We ran r²SCAN+U on CuMoO4 [No. 15] and found that its volumetric mass density is 3.72 g/cm3 and its energy above the convex hull of competing phases is 61 meV/atom.

We ran r²SCAN on KSb3S6 [No. 15] and found that its volumetric mass density is 3.75 g/cm3 and its cohesive energy (E_coh) is 3.08 eV per atom.

When V5O12 [No. 82] is calculated with r²SCAN, the volumetric mass density is 3.84 g/cm3, the energy above the convex hull of competing phases is 41 meV/atom, the cohesive energy (E_coh) is 5.85 eV per atom and the DOS at EF is 0.20 per eV per atom.

We ran r²SCAN on Mn2Ga5 [No. 127] and found that its volumetric mass density is 7.32 g/cm3, its energy above the convex hull of competing phases is 18 meV/atom, its cohesive energy (E_coh) is 3.10 eV per atom and its DOS at EF is 0.35 per eV per atom.

When ZnHfN [No. 7] (nonmagnetic calculation) is calculated with r²SCAN, the volumetric mass density is 11.13 g/cm3, the cohesive energy (E_coh) is 5.41 eV per atom and the DOS at EF is 0.258 per eV per atom.

We ran r²SCAN on Ba2Sb2Te5 [No. 55] and found that its volumetric mass density is 5.63 g/cm3, its energy above the convex hull of competing phases is 5 meV/atom and its cohesive energy (E_coh) is 3.29 eV per atom.

We ran r²SCAN on Sr5O3 [Cmcm] and found that its volumetric mass density is 3.70 g/cm3, its energy above the convex hull of competing phases is 31 meV/atom, its cohesive energy (E_coh) is 4.39 eV per atom and its DOS at EF is 0.15 per eV per atom.

We ran r²SCAN+rVV10 on Ru2P2S [P21/c] and found that its volumetric mass density is 6.83 g/cm3, its energy above the convex hull of competing phases is 83 meV/atom and its cohesive energy (E_coh) is 5.36 eV per atom.

We ran r²SCAN+rVV10 on ZnGa2As2 [No. 6] and found that its volumetric mass density is 5.56 g/cm3, its energy above the convex hull of competing phases is 82 meV/atom, its cohesive energy (E_coh) is 3.04 eV per atom and its DOS at EF is 0.09 per eV per atom.

When NiBSb2 [No. 2] is calculated with r²SCAN+rVV10, the volumetric mass density is 6.76 g/cm3, the energy above the convex hull of competing phases is 109 meV/atom, the cohesive energy (E_coh) is 4.25 eV per atom and the DOS at EF is 0.32 per eV per atom.

When Ti4RuGe [No. 164] is calculated with r²SCAN, the volumetric mass density is 6.51 g/cm3, the energy above the convex hull of competing phases is 85 meV/atom, the cohesive energy (E_coh) is 5.36 eV per atom and the DOS at EF is 0.38 per eV per atom.

We ran r²SCAN+rVV10 on InAlO3 [No. 194] and found that its volumetric mass density is 5.84 g/cm3 and its cohesive energy (E_coh) is 5.60 eV per atom.

We ran r²SCAN on ScSiO2N [No. 33] and found that its volumetric mass density is 4.25 g/cm3, its energy above the convex hull of competing phases is 284 meV/atom and its cohesive energy (E_coh) is 6.39 eV per atom.

We ran r²SCAN+rVV10 on Bi2SnO4 [No. 1] and found that its volumetric mass density is 8.16 g/cm3, its energy above the convex hull of competing phases is 69 meV/atom and its cohesive energy (E_coh) is 4.28 eV per atom.

When CoRuWTe6 [No. 2] (nonmagnetic calculation) is calculated with r²SCAN+rVV10, the volumetric mass density is 8.99 g/cm3, the cohesive energy (E_coh) is 4.06 eV per atom and the DOS at EF is 0.352 per eV per atom.

We ran r²SCAN on Cu3Si3B2 [No. 166] and found that its volumetric mass density is 4.49 g/cm3, its energy above the convex hull of competing phases is 345 meV/atom, its cohesive energy (E_coh) is 4.47 eV per atom and its DOS at EF is 0.33 per eV per atom.

We ran r²SCAN on V3ZnN [No. 166] and found that its volumetric mass density is 6.26 g/cm3, its energy above the convex hull of competing phases is 114 meV/atom, its cohesive energy (E_coh) is 4.66 eV per atom and its DOS at EF is 0.58 per eV per atom.

We ran r²SCAN+rVV10 on ScNiAg3Bi3 [No. 38] and found that its volumetric mass density is 9.75 g/cm3, its energy above the convex hull of competing phases is 48 meV/atom, its cohesive energy (E_coh) is 3.50 eV per atom and its DOS at EF is 0.21 per eV per atom.

We ran r²SCAN+rVV10 on SrGePN3 [No. 4] and found that its volumetric mass density is 4.54 g/cm3, its energy above the convex hull of competing phases is 70 meV/atom and its cohesive energy (E_coh) is 4.86 eV per atom.

We ran r²SCAN+rVV10 on Hg4SiO4 [No. 131] and found that its volumetric mass density is 8.63 g/cm3, its energy above the convex hull of competing phases is 131 meV/atom and its cohesive energy (E_coh) is 3.25 eV per atom.

We ran r²SCAN on Hf9Zn7 [No. 221] and found that its volumetric mass density is 11.74 g/cm3, its energy above the convex hull of competing phases is 75 meV/atom, its cohesive energy (E_coh) is 4.38 eV per atom and its DOS at EF is 0.63 per eV per atom.

When Fe11O16 [No. 6] is calculated with r²SCAN+U, the volumetric mass density is 4.83 g/cm3 and the energy above the convex hull of competing phases is 77 meV/atom.

When MgV2Se3 [No. 193] is calculated with r²SCAN+rVV10, the volumetric mass density is 5.32 g/cm3, the energy above the convex hull of competing phases is 18 meV/atom and the cohesive energy (E_coh) is 4.48 eV per atom.

When Cu2ZnAs2 [No. 113] is calculated with r²SCAN+rVV10, the volumetric mass density is 6.67 g/cm3, the energy above the convex hull of competing phases is 115 meV/atom, the cohesive energy (E_coh) is 3.22 eV per atom and the DOS at EF is 0.50 per eV per atom.